Calculated properties

SrAl (R-3m), (11-20) surface, 4.5 Å film; DFT (PBEsol); N(E) within ~0.2 eV of EF 1.071 states/eV per atom
ScHfSn, (100) film, about 8 Å thick ({110} on the underlying tetragonal axes), with Lu for the outermost Sc; HSE06 hybrid DFT; N(E) within ~0.2 eV of EF 0.738 states/eV per atom
BaMgGa3 (I-4m2); HSE06 hybrid DFT; N(E) within ~0.2 eV of EF 0.297 states/eV per atom
Mg4ScRh5 (P4/mmm); DFT-LDA (remark: doubtful); N(E) within ~0.2 eV of EF 0.590 states/eV per atom
Ti3PdAl2, (100) film, about 10 Å thick ({110} on the underlying tetragonal axes), with In for the outermost Al; DFT (PBEsol); N(E) within ~0.2 eV of EF 1.036 states/eV per atom; degree of spin polarisation around EF -5.65 %; largest local spin magnetic moment μ_spin 0.553 Bohr magnetons
Ta2W3Mo2, film with its surfaces parallel to the (10-11) planes, about 11 Å thick (on the ordered crystal's own axes), with Ti for the outermost Ta; r2SCAN meta-GGA; N(E) within ~0.2 eV of EF 0.719 states/eV per atom
beta-molybdenum ditelluride, two-dimensional structure, 2 layers; rev-vdW-DF2 (remark: doubtful: the average over energy may be far from the value at the Fermi level itself, and can even change the other way); N(E) within ~0.2 eV of EF 0.252 states/eV per atom
IrNiCuAl (F-43m), (110) slab, 8.2 Å film; BEEF-vdW; N(E) within ~0.2 eV of EF 0.670 states/eV per atom
Ni3AsS, film with its surfaces parallel to the (010) planes, about 13 Å thick (on the ordered crystal's own axes), with Se for the outermost S; DFT (PBEsol); N(E) within ~0.2 eV of EF 0.736 states/eV per atom
NbMo2Se4Te2 (Cm), two-dimensional structure, 2 layers; vdW-DF; N(E) within ~0.2 eV of EF 0.619 states/eV per atom
VCr3 (Cmcm), (001) slab, 6.0 Å film; r2SCAN meta-GGA; N(E) within ~0.2 eV of EF 1.198 states/eV per atom
ZrPtCuAl (F-43m), (110) slab, 8.9 Å film; r2SCAN meta-GGA; N(E) within ~0.2 eV of EF 0.454 states/eV per atom
ZrTiSiGe (Pm); DFT-LDA; N(E) within ~0.2 eV of EF 0.370 states/eV per atom
In2Sn5 (Immm), (100) slab, 6.7 Å film; GAM (remark: doubtful); N(E) within ~0.2 eV of EF 0.507 states/eV per atom
Cr2B (dichromium boride) (I4/mcm), (101) slab, 8.1 Å film; HSE06 hybrid DFT; N(E) within ~0.2 eV of EF 0.525 states/eV per atom
Ta3W2Ru (P4/mmm); MS-B86bl; N(E) within ~0.2 eV of EF 0.525 states/eV per atom
TaVMo, film with its surfaces parallel to the (100) planes, about 8 Å thick (on the ordered crystal's own axes), with Cr for the outermost V; r2SCAN meta-GGA (remark: doubtful); N(E) within ~0.2 eV of EF 0.760 states/eV per atom; degree of spin polarisation around EF 25.75 %; largest local spin magnetic moment μ_spin 2.916 Bohr magnetons
Gd2B3C2 (Cmmm), (010) slab, 6.8 Å film; r²SCAN+SOC; N(E) within ~0.2 eV of EF 0.320 states/eV per atom; largest local spin magnetic moment μ_spin 6.804 Bohr magnetons; maximum absolute local orbital moment 0.009 Bohr magnetons
TaAlB (Cmcm); HISS; N(E) within ~0.2 eV of EF 0.243 states/eV per atom
SrInP (P4/nmm), (110) slab, 9.1 Å film; TASK (remark: doubtful); N(E) within ~0.2 eV of EF 0.207 states/eV per atom
Sc2IrCo (Fm-3m), (110) slab, 11.1 Å film; HISS; N(E) within ~0.2 eV of EF 0.349 states/eV per atom; degree of spin polarisation around EF 21.66 %; largest local spin magnetic moment μ_spin 1.834 Bohr magnetons
FeN2 (Pnnm), (010) surface, 6.8 Å film; DFT-LDA; N(E) within ~0.2 eV of EF 0.889 states/eV per atom
Sc2Pd2Ga (Immm), (100) slab, 8.5 Å film; HSE06 hybrid DFT; N(E) within ~0.2 eV of EF 0.529 states/eV per atom
FePt5 (P-62m), (10-10) slab, 16.5 Å film; HSE03; N(E) within ~0.2 eV of EF 0.560 states/eV per atom; degree of spin polarisation around EF -45.70 %; largest local spin magnetic moment μ_spin 3.815 Bohr magnetons